In4AlGaN6 in Cm, monoclinic, neutral nitrogen self-interstitial (N_i), 36-atom cell by r²SCAN => total spin magnetic moment of the cell 1.074 μB, largest local magnetic moment (spin contribution) 0.279 μB
Sr (strontium) in Fm-3m, cubic, lanthanum at a substitutional site (La_Sr), 12.5% La by revPBE (remark: doubtful) => total spin magnetic moment of the cell 1.094 μB
CsCl-type thallium(I) iodide in Pm-3m, cubic, neutral missing iodine atom (V_I), 32-atom cell by B3LYP (remark: doubtful) => total spin magnetic moment of the cell 1 μB, largest local magnetic moment (spin contribution) 0.016 μB
ScInGaN3 in P3m1, trigonal, neutral missing nitrogen atom (V_N) (next to 3 In and 3 Sc), 24-atom cell by GGA-PBEsol (remark: doubtful: the moment doesn't fit the electron count, so bands are partly filled on this k-mesh) => total spin magnetic moment of the cell 0.715 μB, largest local magnetic moment (spin contribution) 0.088 μB
InGa3Al2N6 in Cm, neutral Ga vacancy (site 3 of 3), 36-atom cell by PBEsol+D3 => total spin magnetic moment of the cell 3 μB, largest local magnetic moment (spin contribution) 0.561 μB
KNa3I4 in Pm-3m, cubic, sulfur-on-iodine substitution (S_I) (next to 6 Na), 1 in 16 by r²SCAN => total spin magnetic moment of the cell 0.997 μB, largest local magnetic moment (spin contribution) 0.439 μB
NbVO5 in Cm, Hf substituting for Nb, 1 in 4 by GGA-PBEsol (remark: doubtful) => total spin magnetic moment of the cell 0.332 μB, largest local magnetic moment (spin contribution) 0.047 μB
β-silicon nitride, sulfur-on-nitrogen substitution (S_N) (site 2 of 2), 1 in 16 by DFT-LDA (remark: doubtful) => total spin magnetic moment of the cell 0.007 μB, largest local magnetic moment (spin contribution) 0.001 μB
W2SSeTe2 in P3m1, P substituting for S, 1 in 4 by GGA-PBEsol (remark: doubtful: the moment doesn't fit the electron count, so bands are partly filled on this k-mesh) => total spin magnetic moment of the cell 0.541 μB, largest local magnetic moment (spin contribution) 0.153 μB
Mg2TiGeO6 in R3, Ga substituting for Ti, 1 in 4 by GGA-PBEsol => total spin magnetic moment of the cell 0.998 μB, largest local magnetic moment (spin contribution) 0.085 μB
Li2Si2O5 in Ccc2, Cl substituting for O (2-fold site), 1 in 20 by GGA-PBE => total spin magnetic moment of the cell 1 μB, largest local magnetic moment (spin contribution) 0.486 μB
Cd3ZnS4 in P3m1, trigonal, neutral missing cadmium atom (V_Cd) (site 1 of 3), 32-atom cell by revPBE (remark: doubtful: the moment doesn't fit the electron count, so bands are partly filled on this k-mesh) => total spin magnetic moment of the cell 0.930 μB, largest local magnetic moment (spin contribution) 0.117 μB
BN in Fmm2, neutral N vacancy, 24-atom cell by GGA-PBE => total spin magnetic moment of the cell 0.967 μB, largest local magnetic moment (spin contribution) 0.322 μB
Na2MoO4 (sodium molybdate) in I4_1/amd, tetragonal, nitrogen-on-oxygen substitution (N_O), 1 in 16 by GGA-PBE => total spin magnetic moment of the cell 1 μB, largest local magnetic moment (spin contribution) 0.840 μB
rhombohedral bismuth ferrite in R3c, rhombohedral, phosphorus-on-oxygen substitution (P_O), 1 in 18 by GGA-PBE => total spin magnetic moment of the cell 1 μB, largest local magnetic moment (spin contribution) 3.483 μB
In4As3P in P-43m, cubic, neutral missing phosphorus atom (V_P), 32-atom cell by GGA-PBE (remark: doubtful) => total spin magnetic moment of the cell 0.499 μB, largest local magnetic moment (spin contribution) 0.021 μB